Calculated properties

formula & space group & measured & method & result \\
\hline
orthorhombic GeS2 & Fdd2 & GeS2 (phase not stated): band gap 3.4 eV & HSE06 & computed direct band gap 3.60 eV; computed energy gap including spin-orbit interaction 3.53 eV \\
Ca1 Ni2 O4 & P2/c, monoclinic & - & r2SCAN+U shifted to the HSE06 gap & refractive index extrapolated to infinite wavelength 2.31; high-frequency relative permittivity 5.32; index of refraction at 589 nm 2.52; birefringence Δn at long wavelengths 0.266; birefringence value (Δn) at λ = 589 nm 0.353; photon energy hν at the 1 per micron onset of direct absorption 2.45 eV \\
Ca1 In4 La1 Pt2 & Amm2, orthorhombic & - & r²SCAN & V/N 23 Å3/atom \\
MgPtIn4 & Cmcm & - & r²SCAN & V/N 23 Å3/atom \\
La2PdCu3Zn4 & P-4m2 & - & r²SCAN & N_5d(E$_{F}$) of La in states/(eV·La atom) 1.46; N_4f(E$_{F}$) of La in states/(eV·La atom) 0.11; N_4d(E$_{F}$) of Pd in states/(eV·Pd atom) 0.16; N_3d(E$_{F}$) of Cu in states/(eV·Cu atom) 0.084; N_3d(E$_{F}$) of Zn in states/(eV·Zn atom) 0.010 \\
Li4ScUO6 & C2 & - & r2SCAN+U & computed direct band gap 2.72 eV; computed energy gap including spin-orbit interaction 2.40 eV \\
CuSn(SO4)2 & P-1 & - & r2SCAN+U & mean Cu spin moment together with the spin it induces in its surroundings 1 μB \\
La4 Ru1 Zn1 & C2/c, monoclinic & - & r²SCAN & real part of the dielectric function at 633 nm 1.2; imaginary part of the dielectric constant at a wavelength of 633 nm 18 \\
Al1 Ga1 Mn1 O4 & Cmcm, orthorhombic & - & r2SCAN+U shifted to the HSE06 gap & photon energy hν at the 1 per micron onset of direct absorption 3.90 eV; computed absorption threshold measured from the band-gap energy 1.08 eV; photon energy hν at the 10 per micron onset of direct absorption 5.31 eV; α at 589 nm (direct transitions only) 0.00 per μm; limiting efficiency of a 0.5-micrometre-thick solar cell based on the direct absorption spectrum 0.8 % \\
Ca6 Ga5 & Immm, orthorhombic & - & r²SCAN & ΔH$_{f}$ -0.4 eV/atom \\
Ba1 Nb4 O17 Ti3 & Cmcm, orthorhombic & - & r2SCAN shifted to the HSE06 gap & n$_{a}$(589 nm) 2.30; RI at 589 nm (along b) 2.33; refractive index for 589 nm light polarised parallel to the c-axis 2.35 \\
C6H15F4NS & P-1 & - & HSE06 & computed E$_{gap}$ 5.2 eV \\